DFT results

When Al1 La1 O6 Te1 [P-31c, no. 163] is calculated with r2SCAN, the enthalpy of formation is -2.6 eV atom⁻¹.

When SrAu2Se2 (strontium gold selenide) [I41/amd, no. 141] is calculated with r2SCAN+rVV10, the enthalpy of formation is -0.9 eV atom⁻¹.

We ran r2SCAN+rVV10 on Ga1 P1 S2 Se2 [P1, no. 1] and found that its enthalpy of formation is -0.4 eV atom⁻¹.

When F12 Ge1 Te2 [Pnnm, no. 58] is calculated with r2SCAN, the enthalpy of formation is -2.4 eV atom⁻¹.

When As4 Cd2 Ge1 [Pnma, no. 62] is calculated with r2SCAN, the enthalpy of formation is -0.1 eV atom⁻¹.

We ran r2SCAN on intermetallic RhSn2 [Cmce, no. 64] and found that its enthalpy of formation is -0.4 eV atom⁻¹.

When Yb2O2S [P-3m1] is calculated with r2SCAN, the enthalpy of formation is -3.1 eV atom⁻¹.

We ran r2SCAN on Mg4IrPdSi2 [P-6m2] and found that its enthalpy of formation is -0.6 eV atom⁻¹.